Calculations on R-Nb2O5 (space group C2/m) with r2SCAN0 yield a computed band gap of 4.92 eV. When Nb2O5 (amorphous) is measured, the band gap is 3.4 eV.
With DD-RSH-CAM with spin-orbit coupling, we obtain for CaGa$_{2}$Te$_{4}$ (space group Cccm) a computed band gap of 1.10 eV.